| crystal | system | method | result |
|---|---|---|---|
| gas-phase reaction HfCl4 + Si(OH)3(Si(OH)3) → Hf(Si(OH)3)Cl3 + SiCl(OH)3 | second reactant: a molecular model of an oxygen vacancy, which is an Si-Si bond; surface modeled: silica | ωB97X-D3(BJ) | length of the first reactant's hafnium–chlorine bond undergoing reaction 2.31 Å; BO_Mayer(Hf–Cl) of the reacting bond in reactant 1 1.17; Hf Hirshfeld charge (first reactant) 0.66 e; second-reactant Si-Si bond length for the bond that reacts 2.32 Å; Mayer bond order of the reacting Si–Si bond in the second reactant 0.88; Hirshfeld charge q(Si) at the reaction centre of the second reactant 0.42 e |
| HfCl4 + Si2Cl6 → Hf(SiCl3)Cl3 + SiCl4 silylation transition state in the gas phase | reaction path with spin multiplicity 1 | ωB97X-D3(BJ) | d(Hf–Cl) of the breaking bond 2.74 Å; order of the breaking hafnium-chlorine bond from Mayer analysis 0.32; d(Si–Si) of the breaking bond 2.75 Å; Mayer bond index of the cleaving Si–Si bond 0.47; bond-forming Hf···Si distance 2.93 Å; Hf–Si Mayer bond order (forming bond) 0.34 |